[HISS] barium vanadium fluoride BaVF6 in R-3m: magnetic moment per atom = 0.12 μB/atom
[MS2] 1T-HfS2 in P-3m1, sheet, 3 layers: EA = 5.18 eV
[r²SCAN+rVV10] Mg3Zn5S8 in P3m1: calculated widest DOS gap near the Fermi level E_F = 2.869 eV, calculated energy separation between the highest filled and lowest empty states = 2.869 eV
[HSE06] Pt2Si3 in P63/mmc, Re substituting for Si (4-fold site), 1 in 18: D(E) averaged from about 0.4 eV below to about 0.4 eV above E_F = 0.243 states/eV per atom
[r²SCAN+rVV10] Au-Cu compound Au2Cu in I4/mmm, (001) surface plane, 22.9 Å slab: work function φ = 5.01 eV
[HSE06] barium platinum aluminum phosphide Ba2Pt6AlP in R-3m: D(E) averaged from about 0.2 eV below to about 0.2 eV above E_F = 0.284 states/eV per atom
[PBE0] KPO2F2 in Pnma, As substituting for P, 1 in 4: calculated widest DOS gap near the Fermi level E_F = 7.208 eV, calculated energy separation between the highest filled and lowest empty states = 7.208 eV
[LDA] Ti-In-Sn compound Ti12InSn3 in Pmmm, Vac_Sn (q = 0) center (site 1 of 2), calculated in a cell of 32 atoms: D(E) averaged from about 0.4 eV below to about 0.4 eV above E_F = 1.590 states/eV per atom
[GGA-PBEsol] Co7RhZn4B4 in P1: cell volume per atom = 10.0 Å3/atom
[r²SCAN+rVV10] ordered SnS0.5Se0.5 in Pmc21, 2D sheet, 1-layer slab: cleaving energy = 0.51 J/m^2
[r²SCAN] titanium tungsten silicide Ti2WSi2 in P4/mbm, (101) surface plane, 10.6 Å slab: E_surf = 2.63 J/m^2
[r²SCAN] yttrium palladium phosphide Y2Pd6P3 in P31m: D(E) averaged from about 0.4 eV below to about 0.4 eV above E_F = 0.414 states/eV per atom